compound & symmetry & case & theory & result \\
\hline
Ti2Rh2Zn3 & C2/m, No. 12 & - & r²SCAN & elastic constant (C11) 222 GPa; elastic constant (C12) 106 GPa; elastic constant (C13) 86.6 GPa; elastic constant (C22) 283 GPa; elastic constant (C23) 71.8 GPa; elastic constant (C33) 221 GPa \\
Mg3Pt2Ag & P4/mmm & - & r²SCAN & states at the Fermi level 0.26 per eV per atom \\
LaHgGe & C2/m & - & r²SCAN & wavelength (dip in reflectance) 520 nm; reflectance (dip in reflectance) 43 % \\
SrNiGe & C2/m & - & r²SCAN & permittivity at 633 nm (ε1) -1.8; permittivity at 633 nm (ε2) 11 \\
ScUZr2N4 & P2/m, No. 10 & - & r²SCAN & volume 12.5 Å³/atom \\
NiMn3Cl8 & C222, No. 21 & - & r²SCAN+U & electron mass (along c) 3.4 m_e; electron mass (along a) 5.1 m_e \\
CsI2 & C2/m, No. 12 & - & r²SCAN+rVV10 shifted to the HSE06 gap & refractive index at 589 nm (at 43° from a) 5.50; refractive index at 589 nm (at 44° from c) 1.74; refractive index at 589 nm (along b) 1.74 \\
SrIn & Cmcm, No. 63 & - & r²SCAN & states at the Fermi level per eV per atom of its element (Sr 4d) 0.35; states at the Fermi level per eV per atom of its element (In 5s) 0.021; states at the Fermi level per eV per atom of its element (In 5p) 0.52 \\
ZrTiFe4 & P-3m1, No. 164 & - & r²SCAN & states at the Fermi level per eV per atom of its element (Zr 4d) 0.51; states at the Fermi level per eV per atom of its element (Ti 3d) 0.52; states at the Fermi level per eV per atom of its element (Fe 3d) 0.41 \\
Mg5Ag4Bi & P4/mmm, No. 123 & - & r²SCAN & volume 19.8 Å³/atom \\
MgAg2Zn9 & R-3m, No. 166 & - & r²SCAN & formation energy -0.06 eV/atom \\
LaAuGa & C2/m, No. 12 & - & r²SCAN & reflectance (450 nm) 48 %; reflectance (550 nm) 54 %; reflectance (633 nm) 54 %; reflectance (650 nm) 54 % \\
BaAuAl6 & P4/mmm, No. 123 & - & r²SCAN & permittivity at 633 nm (ε1) 8.6; permittivity at 633 nm (ε2) 22 \\
K2ZnCoF6 & P4/mmm, No. 123 & - & r²SCAN+U & nearest neighbours (Zn–F) 2.02 Å; nearest neighbours (Co–F) 2.03 Å; nearest neighbours (K–F) 2.86 Å \\
Mg4Pd3 & R-3, No. 148 & - & r²SCAN & width of hyperbolic range 0.00 eV; mean interband ε2 from 800 to 2500 nm 27 \\
C8H16N6S2 & C2/c, No. 15 & - & r²SCAN+rVV10 & elastic constant (C44) 8.3 GPa; elastic constant (C55) 7.8 GPa; elastic constant (C66) 9.8 GPa; elastic constant (C15) -4.7 GPa; elastic constant (C25) 2.9 GPa; elastic constant (C35) -0.2 GPa \\
Pa2OsSi2 & Immm, No. 71 & 189Os Mössbauer spectrum & r²SCAN & isomer shift against a source of ¹⁸⁹Ir (Os) -0.69 mm/s \\
Rb3Cr(OH)6 & R-3c & - & HSE06 & calculated band gap 4.42 eV \\
Sr2Au3Ga4Si2 & Cmmm, No. 65 & - & r²SCAN & interband ε2 (0.5 eV) 58; interband ε2 (0.75 eV) 35; interband ε2 (1 eV) 28; interband ε2 (1.25 eV) 26; interband ε2 (1.5 eV) 19; interband ε2 (2 eV) 15 \\
Tl2TcI4Cl2 & C2/m, No. 12 & - & r²SCAN+rVV10 & distance to the next valence band of its spin 0.08 eV \\
Zr5Rh4Pd & P4/mmm, No. 123 & - & r²SCAN & interband ε2 (3 eV) 9.3; interband ε2 (5 eV) 12 \\
Y2PaMoO8 & Cmmm, No. 65 & - & r²SCAN & sizes of spin moments (with spin-orbit coupling, Mo) 0.48 μB \\
Ca2NpS4 & Pbam, No. 55 & - & r²SCAN & mean electron effective mass 9.70 m_e \\
YTaS4 & C2/c, No. 15 & - & r²SCAN+rVV10 & volume 23.9 Å³/atom \\